{"formula": "initially clean Si(100)-p(2×2) with buckled dimers after adsorption of 3.4 H atoms per nm²", "case": "cell area 1.18 nm²", "xc": "r2SCAN+rVV10", "remark": "this method missed its lab check on level shifts", "shift of the vacuum level from the unmodified surface (against the potential deep in the slab) [eV]": -0.21}
{"formula": "initially bare m-HfO2(-111) after adsorption of 10.7 HCl/nm²", "case": "cell area 1.31 nm²", "xc": "r2SCAN+rVV10", "remark": "a rebuilt layer, which a real surface needn't reach", "shift of the vacuum level from the unmodified surface (against the potential deep in the slab) [eV]": 2.02}
{"formula": "fluorinated wurtzite ZnO(0001), with 5.6 bridging F per nm², after replacing 1.8 O per nm² by 2 F each", "case": "1.08 nm² cell", "xc": "HSE06//r2SCAN+rVV10", "remark": "a rebuilt layer, which a real surface needn't reach; the polar slab has an unscreened field", "shift of the vacuum level from the unmodified surface (against the potential deep in the slab) [eV]": 0.40}
{"formula": "rearranged, initially bare β-Si3N4(0001) with 2.0 N/nm² each replaced by 3 F", "case": "cell area 1.50 nm²", "xc": "RPBE//r2SCAN+rVV10", "remark": "a rebuilt layer, which a real surface needn't reach", "shift of the vacuum level from the unmodified surface (against the potential deep in the slab) [eV]": 0.71}